First-principles data

KTlAu2I4 (space group I222), -3.6% biaxial strain in the (010) plane, other dimensions held by DFT (r2SCAN) (remark: doubtful) => effective mass of electrons 0.92 m0
triclinic ZnAg<sub>2</sub>SiTe<sub>3</sub>S (space group No. 1) by PET-OMat-S (machine-learned potential) => incompressibility 43 GPa
rhombohedral In<sub>2</sub>CoNiSn<sub>2</sub> (space group No. 160), (11-20) biaxial strain, ε = -0.8% by DFT (r2SCAN) => mean atomic volume 19.3 Å^3/atom
tetragonal Ni<sub>2</sub>CuAl (space group No. 123) by hybrid DFT (HSE06) (remark: without LO-TO splitting) => highest-frequency Γ mode without LO–TO splitting 311 1/cm
EuNi4Sb2 (space group P42/mnm) by MACE-MPA-0 (machine-learned potential) => incompressibility 100 GPa
tetragonal CaOsCoC<sub>2</sub> (space group No. 119) by HISS => mean atomic volume 12.9 Å^3/atom
rhombohedral RuCuZn<sub>2</sub> (space group No. 166) by DFT (LDA) (remark: doubtful: it includes the strain energy of another functional's geometry) => relative energy E<sub>rel</sub> (reference: P4/mmm structure) 125.4 meV atom⁻¹
Zr2MnCu (space group Immm) by MACE-MPA-0 (machine-learned potential) => polycrystalline shear wave velocity 2.402 km/s, Debye temperature Θ<sub>D</sub> from the average sound velocity 310.9 K